the Mo-Al compound MoAl2 (P4/mmm) ((001) biaxial strain, ε = -0.75%) was studied in PET-OMat-S (machine-learned potential), where its lowest optical phonon at the zone centre (negative if imaginary) equals 155.7 cm⁻¹.
the copper sulfide CuS (P42/mmc) was studied in PBE+D4, where its lowest optical phonon at the zone centre (negative if imaginary) equals 117.9 cm⁻¹.
Within rigid-ion Morse (force field), SrTiO3 (P63/mmc) is found to have a lowest optical phonon at the zone centre (negative if imaginary) of 37.24 cm⁻¹.
Si-III ((001) biaxial strain, ε = +2%) was studied in SCC-DFTB (tight binding), where its lowest optical phonon at the zone centre (negative if imaginary) equals 172.5 cm⁻¹.
SnGeO4 (Cmmm) (on the lattice of TiGeO4) was studied in PBEsol, where its lowest optical phonon at the zone centre (negative if imaginary) equals -60.63 cm⁻¹, its mean electronic relative permittivity equals 4.118 and its long-wavelength refractive index (mean over directions) equals 2.029.
Within LDA, C54-TiSi2 (pressurized to 12 GPa) is found to have a lowest optical phonon at the zone centre (negative if imaginary) of 203.1 cm⁻¹.
Co2PdNi4 (R-3m) was studied in PET-OMat-S (machine-learned potential), where its lowest optical phonon at the zone centre (negative if imaginary) equals 60.98 cm⁻¹.
1T-HfSe2 (P-3m1) (shear strain of +4.5% between the [11-20] and [0001] directions) was studied in PET-OMat-S+D3(BJ) (machine-learned potential), where its lowest optical phonon at the zone centre (negative if imaginary) equals 86.49 cm⁻¹.
Within SevenNet-0 (machine-learned potential), Li2HfWO6 (R3) is found to have a lowest optical phonon at the zone centre (negative if imaginary) of 130.2 cm⁻¹.
PdZnPb2O6 (R3) was studied in SevenNet-0 (machine-learned potential), where its lowest optical phonon at the zone centre (negative if imaginary) equals 56.81 cm⁻¹.
WC-type NbN ((10-10) biaxial strain, ε = -2.4%) was studied in PBE, where its lowest optical phonon at the zone centre (negative if imaginary) equals 537.0 cm⁻¹.
CsO (Immm) (+3% uniaxial strain along [001], other dimensions held) was studied in PBEsol, where its lowest optical phonon at the zone centre (negative if imaginary) equals 68.61 cm⁻¹, its mean electronic relative permittivity equals 3.237 and its long-wavelength refractive index (mean over directions) equals 1.799.
Within r2SCAN+D3(BJ), BPS4 (I222) is found to have a lowest optical phonon at the zone centre (negative if imaginary) of 83.66 cm⁻¹.
the yttrium gallium nitride YGa2N3 (P-3m1) was studied in PBE, where its lowest optical phonon at the zone centre (negative if imaginary) equals -164.6 cm⁻¹.
the lutetium yttrium aluminum oxide LuYAl2O6 (I-42m) was studied in SevenNet-l3i5 (machine-learned potential), where its lowest optical phonon at the zone centre (negative if imaginary) equals -191.8 cm⁻¹.
Within PBE, ordered Sc0.5Al0.5N (P3m1) is found to have a lowest optical phonon at the zone centre (negative if imaginary) of 202.9 cm⁻¹, a mean electronic relative permittivity of 5.857, a long-wavelength refractive index (mean over directions) of 2.420 and a birefringence (extraordinary less ordinary index) of -0.008.
Within PBEsol, the In-Pb compound In3Pb (Cmmm) (at the lattice parameters of In3Ga) is found to have a lowest optical phonon at the zone centre (negative if imaginary) of 42.82 cm⁻¹.
Within PET-OMat-S (machine-learned potential), ordered Ba0.5Sr0.5WO3 (Fm-3m) is found to have a lowest optical phonon at the zone centre (negative if imaginary) of -214.5 cm⁻¹.
Ga2NAs (P3m1) was studied in PBEsol, where its lowest optical phonon at the zone centre (negative if imaginary) equals 71.30 cm⁻¹.
A two-dimensional crystal of ZrSnSe3Te (both in-plane lattice constants changed by +1.5%) was studied in PBEsol, where its lowest optical phonon at the zone centre (negative if imaginary) equals 46.60 cm⁻¹.
cubic InN (-2.4% biaxial strain in (001), no Poisson relaxation) was studied in PBEsol, where its lowest optical phonon at the zone centre (negative if imaginary) equals 487.7 cm⁻¹.
GaAl2N3 (I-4m2) was studied in PBEsol, where its lowest optical phonon at the zone centre (negative if imaginary) equals 211.3 cm⁻¹ and its mean electronic relative permittivity equals 4.988.
Within MACE-MPA-0 (machine-learned potential), the lithium cobalt oxide LiCo2O3 (C2/c) is found to have a lowest optical phonon at the zone centre (negative if imaginary) of 83.43 cm⁻¹.
the Fe-Co-Pt-Ni compound Fe2Co2PtNi (P4mm) was studied in EAM (force field), where its lowest optical phonon at the zone centre (negative if imaginary) equals 108.3 cm⁻¹.
HfZr2S5Se (P3m1) was studied in PBE+D3(BJ), where its lowest optical phonon at the zone centre (negative if imaginary) equals 24.13 cm⁻¹.
Within rev-vdW-DF2, α-GeS is found to have a lowest optical phonon at the zone centre (negative if imaginary) of 39.80 cm⁻¹.
LaAsO4 (Cmc21) was studied in SevenNet-l3i5 (machine-learned potential), where its lowest optical phonon at the zone centre (negative if imaginary) equals -147.4 cm⁻¹.
A two-dimensional crystal of NiBrI was studied in WC, where its lowest optical phonon at the zone centre (negative if imaginary) equals 90.99 cm⁻¹.
Within rev-vdW-DF2, the tungsten tin telluride WSnTe4 (P-6m2) is found to have a lowest optical phonon at the zone centre (negative if imaginary) of 12.61 cm⁻¹.
Within PET-OMat-S (machine-learned potential), the Ti-Mo-Ni compound TiMoNi4 (F-43m) is found to have a lowest optical phonon at the zone centre (negative if imaginary) of 66.35 cm⁻¹.
the calcium iodide CaI2 (Pnnm) was studied in PBEsol, where its lowest optical phonon at the zone centre (negative if imaginary) equals 33.08 cm⁻¹, its mean electronic relative permittivity equals 3.984 and its long-wavelength refractive index (mean over directions) equals 1.996. Experiment gives CaI2 (P-3m1) a refractive index of 1.8 (at 410 nm).
ordered Ge0.375Si0.625 (Amm2) (-1.6% uniaxial strain parallel to [010]) was studied in LDA, where its lowest optical phonon at the zone centre (negative if imaginary) equals 73.70 cm⁻¹.